Computed values

DFT (PBEsol) gives Sc2PdO3S (P-6m2) a DOS near E$_F$ (about ±0.2 eV) of 0.483 states/eV per atom.